Computed values

RPBE//rev-vdW-DF2 run on dissociation step *Mo(C₆H₆)₂ → *Mo(C₆H₆) + *C₆H₆ on the (321) facet of Mo (remark: an adsorbate's ring lies on the surface, and has nearly left its metal; close to its periodic image, so may depend on the cell's size; the barrier may be too low, as DFT didn't follow the whole path; DFT didn't follow the whole path; an earlier saddle may be higher) finished: activation energy from the adsorbed reactant = 0.27 eV
r²SCAN+rVV10//rev-vdW-DF2 run on reaction Ir(C2H4)2(acac)* → Ir(C2H4)(acac)* + C2H4* on Ir(211) precovered with 2.2 B per nm², 1.82 nm² cell, acac: acetylacetonate (remark: the same calculation in rev-vdW-DF2 missed its lab check on clean surfaces' barriers; it may split as it lands; DFT didn't follow the whole path) finished: activation energy from the adsorbed reactant = 0.31 eV
r²SCAN+rVV10//rev-vdW-DF2 run on Ta(CH₃O)₅(NH)* isomerization to Ta(CH₃OH)(CH₃O)₄N* on ε-TaN(101̄1) (N termination) (remark: the same calculation in rev-vdW-DF2 missed its lab check) finished: activation energy from the adsorbed reactant = 1.22 eV
RPBE//rev-vdW-DF2 run on the reaction SiH2I2* → SiHI2* + H* on Si-terminated MnP-type RhSi(011) (axes b < a < c) precovered with 4.4 CH2CHCH2 per nm², 1.58 nm² cell (remark: the barrier may be too low, as DFT didn't follow the whole path; the reactant is unbound in this method, so this means little) finished: activation energy from the adsorbed reactant = 2.24 eV